Computed values

Bi1 La1 Pd2 Sn1 (P4/nmm)
functional: r2SCAN
EFG V_zz (Bi): 12.9 ×10²¹ V/m²
asymmetry parameter of the electric field gradient at Bi: 0.00
magnitude of the Bi quadrupole coupling constant: 131 MHz
highest NQR transition frequency for Bi: 21.9 MHz

NpTeCl (Pmmn)
functional: r2SCAN+rVV10
effective mass of holes in the b direction: 0.35 m_0
m_h* (∥ a): 11 m_0